Computed values

According to rev-vdW-DF2, PtSi2O4 (P21/c) (-2% uniaxial strain along [100]) has a V/N of 11 Å^3/atom.
According to HSE06 hybrid DFT, RhRbS2 (R3m) has a V/N of 21 Å^3/atom.